## single Mg adatom at an A step (with a square microfacet) of Al(111)
transition-state theory on PBEsol with r2SCAN+rVV10's prefactor results
remark: the same calculation in r2SCAN+rVV10 missed its lab check on barriers; the prefactor is assumed, and may be tenfold off; only a scale, as the barrier is under 3 kT
k_ex,down per path (T = 250 °C): 1.3e+11 s⁻¹
k_ex,down per path (T = 400 °C): 2.2e+11 s⁻¹

## single Fe adatom at an A step (with a square microfacet) of Ir(111)
transition-state theory on r2SCAN+rVV10 results
remark: this method missed its lab check on barriers; the prefactor is assumed, and may be tenfold off
k_ex,down per path (T = 25 °C): 0.010 s⁻¹
k_ex,down per path (T = 100 °C): 8.1 s⁻¹
k_ex,down per path (T = 250 °C): 17000 s⁻¹
k_ex,down per path (T = 400 °C): 1.2e+06 s⁻¹

## a single Sb adatom at a close-packed step of Cu(100)
transition-state theory on RPBE with r2SCAN+rVV10's prefactor results
remark: the same calculation in r2SCAN+rVV10 missed its lab check on barriers; the prefactor is assumed, and may be tenfold off
k_ex,down per path (T = 25 °C): 2800 s⁻¹
k_ex,down per path (T = 100 °C): 180000 s⁻¹
k_ex,down per path (T = 250 °C): 2e+07 s⁻¹
k_ex,down per path (T = 400 °C): 2.7e+08 s⁻¹